With rev-vdW-DF2, we obtain for the band of the Si-H stretch of SiH bonded to three Si (one mode per cell) at the reacting site before the step Si-H* + HfCl4 → Si-HfCl3* + HCl on hydrogen-terminated silicon (110) with one hydrogen atom on every surface atom (A_cell = 1.3 nm²) (remark: not checked against measurements) an infrared intensity I_⊥ (per cell, field perpendicular to the surface plane) of 9.6 km/mol.
With r2SCAN+rVV10, we obtain for the band of the Si-O stretch of OH bonded to Si (mixed with the bend of OH bonded to Si; motion of the slab's own bonds; 4 modes per cell) at the reacting site before the step O-H* + GaMe3 → O-GaMe2* + CH4 on α-cristobalite SiO2(101) surface with 4.9 single silanol groups per nm² (A_cell = 1.6 nm²) (remark: not checked against measurements) an infrared intensity I_⊥ (per cell, field perpendicular to the surface plane) of 370 km/mol.